DFT results

K4MnCl6 [Im-3m], S substituting for Cl, 1 in 18 by r2SCAN -> net spin magnetisation per cell 14 μ_B, max. atomic spin moment m$_{s}$ 4.571 μ_B
langasite-type Ba$_{3}$Fe$_{3}$Si$_{2}$TaO$_{14}$, neutral Vac$_{\mathrm{Ba}}$ center, 46-atom supercell, referenced to the pure elements by HSE06 (remark: not the ground state; doubtful: it includes the strain energy of another functional's geometry) -> ΔE$_{f}$ 10.48 eV